{"compound": "rhombohedral HfTeH₂", "space_group": "R-3m", "method": "optB88-vdW", "bulk modulus B_0 [GPa]": 46}
{"compound": "BeZnTeSe", "space_group": "Pmc21", "method": "DFT (PBEsol)", "bulk modulus B_0 [GPa]": 62}
{"compound": "monoclinic Pb₄Cd₂Se₅S", "space_group": "C2/m", "method": "DFT (PBEsol)", "remark": "doubtful: it relaxed to a cell whose proportions differ from the given one's by over 8%", "bulk modulus B_0 [GPa]": 58}
{"compound": "orthorhombic TaTiN₂", "space_group": "Pmma", "method": "DFT (PBEsol)", "bulk modulus B_0 [GPa]": 311}
{"compound": "monoclinic HfSn₂GeO₈", "space_group": "P2/m", "method": "MACE-MPA-0 (machine-learned potential)", "bulk modulus B_0 [GPa]": 187}
{"compound": "orthorhombic HgZn₂S₂Se", "space_group": "Imm2", "method": "Stillinger-Weber (force field)", "bulk modulus B_0 [GPa]": 73}
{"compound": "rhombohedral Sc₂InAl₂N₅", "space_group": "R-3m", "method": "DFT (PBEsol)", "bulk modulus B_0 [GPa]": 221}
{"compound": "hexagonal Pt₆Ge₂Si", "space_group": "P-62m", "method": "DFT (PBEsol)", "bulk modulus B_0 [GPa]": 218}
{"compound": "cubic ScIrCoGa", "space_group": "F-43m", "method": "SevenNet-0 (machine-learned potential)", "bulk modulus B_0 [GPa]": 168}
{"compound": "trigonal TiSi₃C₄", "space_group": "P3m1", "method": "GFN1-xTB (tight binding)", "bulk modulus B_0 [GPa]": 189}
{"compound": "trigonal ZnSnTeO₆", "space_group": "P312", "method": "DFT (PBEsol)", "bulk modulus B_0 [GPa]": 132}
{"compound": "tetragonal Al₄NP₂Sb", "space_group": "P-4m2", "method": "hybrid DFT (HSE06)", "bulk modulus B_0 [GPa]": 94}